RPBE//rev-vdW-DF2 run on Cl adatom on the Ni-terminated (100) facet of δ-Ni2Si, with lattice parameters b < a < c and 3.8 N(CH3)2 per nm² preadsorbed, cell cross-section 1.05 nm^2 (remark: the same calculation in rev-vdW-DF2 missed its lab check on clean surfaces; the layer rearranges into a higher form than its reference, and a lower one may exist) finished: adsorption energy E_ads (negative = bound) = -2.49 eV, change in adsorbate binding energy from the clean surface (positive = weakened, negative = strengthened) = 0.59 eV
rev-vdW-DF2//r²SCAN+rVV10 run on CoCp(CO)2 adsorbed on fluorinated bixbyite In2O3(111), with 3.4 bridging F per nm², molecular adsorption, coverage 0.56 nm⁻² (remark: not checked against measurements) finished: adsorption energy (negative if bound) = -0.84 eV
optB88-vdW//rev-vdW-DF2 run on SiH3CH3 on a tetragonal MoSi2(110) surface terminated by both Mo and Si atoms (remark: the same calculation in rev-vdW-DF2 missed its lab check) finished: adsorption energy E_ads (negative = bound) = -1.22 eV, ΔEf (vs. CH4(g), SiH4(g), H2(g)) = -0.98 eV
RPBE//rev-vdW-DF2 run on N2O adsorbed on Ir(111) precovered with 9.7 O per nm², 1.03 nm² cell (remark: the same calculation in rev-vdW-DF2 missed its lab check on clean surfaces; the search may have missed a lower arrangement of the layer) finished: adsorption energy E_ads (negative = bound) = 0.12 eV
optB88-vdW//rev-vdW-DF2 run on H2O adsorbed on Si-terminated IrSi(011) (axes b < a < c) precovered with 5.1 OH per nm², cell cross-section 1.57 nm^2 (remark: the same calculation in rev-vdW-DF2 missed its lab check on clean surfaces) finished: adsorption energy E_ads (negative = bound) = -0.74 eV
r²SCAN+rVV10 run on ruthenocene adsorbed on clean TaC(100), molecular adsorption, coverage 0.78 nm⁻² (remark: this method missed its lab check; partly dissociated, with a bond stretched by over 18%) finished: adsorption energy (negative if bound) = -1.03 eV
rev-vdW-DF2 run on N2 adsorbed on the Rh(111) surface with 1.9 preadsorbed EtCp ligands per nm², cell cross-section 1.57 nm^2 (remark: this method missed its lab check on clean surfaces) finished: adsorption energy E_ads (negative = bound) = -0.64 eV
rev-vdW-DF2 run on HCHO on Mo(110) with 2.7 preadsorbed CH2CHCH2 per nm², cell cross-section 1.12 nm^2 (remark: this method missed its lab check on clean surfaces) finished: adsorption energy E_ads (negative = bound) = -2.20 eV, change in adsorbate binding energy from the clean surface (positive = weakened, negative = strengthened) = 0.19 eV
optB88-vdW//rev-vdW-DF2 run on atomic Cl adsorbed on Si-terminated PtSi(011) (axes b < a < c) precovered with 3.8 CH3 per nm², 1.58 nm² cell (remark: the same calculation in rev-vdW-DF2 missed its lab check on clean surfaces) finished: adsorption energy E_ads (negative = bound) = -3.89 eV, change in adsorbate binding energy from the clean surface (positive = weakened, negative = strengthened) = -0.10 eV
r²SCAN+rVV10//rev-vdW-DF2 run on SiCl4 on the Si-terminated (112) surface of tetragonal WSi2 bearing 9.6 CO species per nm², cell cross-section 1.24 nm^2 (remark: the same calculation in rev-vdW-DF2 missed its lab check on clean surfaces; the surface itself rearranges; the layer rearranges into a lower form than its reference; the layer has a lower arrangement that the search missed; the search may have missed a lower arrangement of the layer; may include a further rebuilding of the surface; the layer is metastable) finished: adsorption energy E_ads (negative = bound) = -0.48 eV, change in adsorbate binding energy from the clean surface (positive = weakened, negative = strengthened) = -0.05 eV
r²SCAN+rVV10//rev-vdW-DF2 run on N2H4(ads) on Ru(0001) at a preadsorbed DMBD coverage of 1.3 nm⁻², 1.59 nm² cell, dmbd: 2,3-dimethylbutadiene (remark: the same calculation in rev-vdW-DF2 missed its lab check on clean surfaces) finished: adsorption energy E_ads (negative = bound) = -1.62 eV
optB88-vdW//rev-vdW-DF2 run on N(CH3)3 on η2-CuAl(001) with mixed Al/Cu termination (cell axes ordered b < c < a) (remark: the same calculation in rev-vdW-DF2 missed its lab check) finished: adsorption energy E_ads (negative = bound) = -1.31 eV, ΔEf (vs. CH4(g), NH3(g), H2(g)) = 1.30 eV